hybrid DFT (HSE06) run on Si, Ge interstitial defect (Ge_i), charge +1, spin 1/2, about C3v symmetry, nucleus: Si with 4 Si at 2.35 to 2.41 Å, 2.97 Å from the atom with the most spin, mean of 3 alike (remark: this charge is never the stable one; probably depends on the cell's size; the isotropic part lacks core polarization) finished: ²⁹Si a_iso = -14.7 MHz, anisotropic ²⁹Si hyperfine constant b (A∥ = a + 2b) = -1.00 MHz
DFT (PBEsol) run on Mo adatom at a close-packed step edge on Mo(110) finished: energy at the lower step edge relative to the terrace = -0.640 eV
a collision-limit estimate on ωB97M-V//PBE0-D3(BJ) run on gas-phase reaction GeH3(NiPr2) → GeH3 + NiPr2 (remark: not checked against measurements) finished: common logarithm of an upper bound on the high-pressure-limit rate constant in s⁻¹ at 200 °C = -12.4, common logarithm of an upper bound on the high-pressure-limit rate constant in s⁻¹ at 300 °C = -7.0, common logarithm of an upper bound on the high-pressure-limit rate constant in s⁻¹ at 400 °C = -3.2
HSE06 ΔSCF run on Al0.25Ga0.75N capped with SiO2 on its polar surfaces, Si atom (bonded to 4 O at 1.60 to 1.63 Å; 6.0 Å into the amorphous SiO2 from the interface at the N face (000-1) of Al0.25Ga0.75N) in a stack (remark: atoms' shifts narrowly missed their lab check; one small model of the interface; the frozen core made Si's shifts 12% too large in test molecules) finished: Si 2p XPS peak shift towards higher binding energy from the average position inside the amorphous SiO2 = -0.04 eV
DFT (r2SCAN) run on asymmetric 58° GB in hcp Ru with (5 -7 2 11) of one grain parallel to (5 -3 -2 -1) of the other finished: interfacial excess volume per unit area = 0.31 Å, shortest ruthenium-ruthenium distance = 2.27 Å
PBEsol on r2SCAN+rVV10 geometries run on Sr3Ti2O7 in the Ruddlesden-Popper structure with lanthanum on strontium sites and scandium on titanium sites (1 La and 1 Sc in 2 formula units), lowest arrangement found, stress-free, space group P1, the ideal Ruddlesden-Popper cell's axes a ≤ b (remark: this method missed its lab check) finished: ε∞,aa = 5.18, high-frequency relative permittivity ε∞ in the b direction = 5.18, high-frequency relative permittivity parallel to the c axis = 4.97
ωB97X-D3(BJ) run on gaseous Zr(NMe2)2⁻, doublet, anion of: bis(dimethylamido)zirconium finished: q_Hirshfeld(Zr) = -0.21 e, Hirshfeld group charge per coordinated dimethylamide = -0.40 e, Hirshfeld Nα − Nβ for the Zr atom = 0.98, Hirshfeld spin population on each NMe2 ligand = 0.01
PBEsol on r2SCAN geometries run on Zn_i in amorphous ZrO2, q = +2 e, Fermi level in mid-gap, arithmetic mean over the global-minimum sites of the cells (remark: not checked against measurements; a learned potential made the glass) finished: solution energy with respect to elemental bulk Zn = -0.97 eV, incorporation energy relative to an isolated Zn atom = -2.55 eV
DFT (r2SCAN) run on Si-doped GaAs (F-43m, 6.25% of As sites substituted, 1.4×10²¹ cm⁻³), neutral dopants in a periodic supercell, undoped r2SCAN lattice parameters, without SOC (remark: not checked against measurements) finished: band velocity renormalization v/v_undoped at the Fermi surface (corrected for Brillouin-zone folding) = 1.02, spectral weight of the unfolded band at the Fermi surface = 83 %, site-projected band weight on Si (Fermi surface) = 7.7 %, pre-doping band weight on the replaced atom at EF = 4.5 %
HSE06 on r2SCAN+rVV10 geometries run on α-PbO2-type TiO2 with 1 Sr for Ti and 1 O vacancy in 16 formula units, lowest arrangement found, stress-free (remark: the same calculation in r2SCAN+rVV10 missed its lab check; the rutile cell is partly reconstructed; the rutile cell can't hold a distortion that may lower it; the α-PbO2-type cell is partly reconstructed; these methods wrongly put other TiO2 phases below rutile; the α-PbO2-type cell's phonons weren't tested) finished: energy relative to rutile = -40.9 meV per formula unit
r2SCAN ΔSCF run on amorphous indium gallium oxide with an atomic In:Ga ratio of 1:1, Ga atom (neighbours O at 1.81, 1.84 and 1.92 Å; H at 1.60 Å; nearest metal Ga at 2.93 Å; 1.6 Å from the defect) at an O vacancy holding two H (charge 0; as two H on metals; the missing O was bonded to 1 In and 2 Ga; nearest metals Ga at 1.8 Å, In at 2.1 Å, Ga at 2.9 Å, Ga at 3.0 Å and Ga at 3.3 Å) (remark: not checked against measurements; a learned potential made the glass; includes a lasting rearrangement of the glass) finished: Ga 2p core-level binding energy shift relative to the Ga average in the defect-free film = -0.30 eV
DFT (PBEsol) run on Mo3B2 [P4/mbm] (remark: not checked against measurements) finished: ρ₀λ product along a (constant mean free path approximation) = 7.99 ×10⁻¹⁶ Ω m², (ρ₀λ)_c, constant mean free path = 11.1 ×10⁻¹⁶ Ω m², orientation-averaged ρ₀λ figure of merit in the constant-mean-free-path approximation = 8.82 ×10⁻¹⁶ Ω m²